{"formula": "monoclinic AgClS", "sg": "Cm", "xc": "r2SCAN+rVV10", "ΔEf [eV atom⁻¹]": -0.39}